First-principles data

PBE0+SOC gives monoclinic ordered KLu2Ta0.5Nb0.5O6 in Cm, no. 8 an energy of mixing from KLu2NbO6 and KLu2TaO6 in the C2/m structure of 0.013 meV/atom.